Computed values

| compound | case | theory | Si–O distance to the leaving group [Å] | imaginary frequency magnitude [cm-1] | length of the forming Si–O bond [Å] | attack angle relative to the bond to the leaving group [°] |
|---|---|---|---|---|---|---|
| first transition state in the aqueous cleavage of the Si-O bond of SiF3-OGa(OH)2(H2O) (a cluster model of a silicate of Ga) by OH⁻ | 3 further explicit waters, etchant at 1 mol/L, associative path; at this point: Si-O forms | B3LYP-D4/C-PCM | 1.573 | 68 | 2.450 | 85 |
| first transition state in the aqueous cleavage of the Si-O bond of Si(OSiH3)(OH)2-OH (a cluster model of SiO2) by HO2⁻ (keeping its O-O bond) | 3 further explicit waters, etchant at 1 mol/L, associative path; at this point: Si-O forms | B3LYP-D4/C-PCM | 1.653 | 126 | 2.269 | 83 |